Crystal, Theory, Specific interfacial energy [J m-2]
Mo in contact with AlSb (001), DFT (r2SCAN), 1.02
HfC in contact with ZnO (101̄0), DFT (r2SCAN), -1.55
YIr₂ in contact with 4H-SiC (0001̄), DFT (r2SCAN), 1.27
ScSi in contact with AlGaAs₂ (110), DFT (r2SCAN), 0.23